First-principles data

crystal & symmetry & system & theory & remark & result \\
\hline
cubic CaSiO3 perovskite & Pm-3m & Pd_{Ca}, 12.5% Pd doping & hybrid DFT (HSE06) & - & total spin moment per cell 2 Bohr magnetons; maximum local spin moment 1.532 Bohr magnetons \\
YScIn2N4 & P2/m & Pb_{Sc}, 1 in every 4 substituted & EV93 & doubtful & total spin moment per cell 0.317 Bohr magnetons; maximum local spin moment 0.074 Bohr magnetons \\
W2SSe2Te & P3m1 & V_{W}^× (next to 3 Se and 3 Te), cell size N_atoms = 24 & DFT (LDA) & doubtful & total spin moment per cell 0.090 Bohr magnetons \\
CsCu3O2 & P-3m1 & Mn substituting for Cu, 1 in 18 & DFT-PBEsol & - & total spin moment per cell 4 Bohr magnetons; maximum local spin moment 3.263 Bohr magnetons \\
Sr2Fe2OS2F2 & I4/mmm & O_{i}^×, cell size N_atoms = 36 & hybrid DFT (HSE06) & doubtful & total spin moment per cell 32 Bohr magnetons \\
ScBi2S4Br & C2/m & S_{Bi}^×, cell size N_atoms = 48 & DFT-PBEsol & doubtful: it relaxed to a cell whose proportions differ from the given one's by over 8% & total spin moment per cell 1 Bohr magnetons; maximum local spin moment 0.212 Bohr magnetons \\
cubic perovskite SrSiO3 & - & Rh_{Si}, 1 in every 8 substituted & DFT-PBEsol & - & total spin moment per cell 1 Bohr magnetons; maximum local spin moment 0.414 Bohr magnetons \\
Y4Sc3InN8 & R3m & V_{Y}^× (site 4 of 4), cell size N_atoms = 48 & DFT-PBEsol & doubtful & total spin moment per cell 0.979 Bohr magnetons \\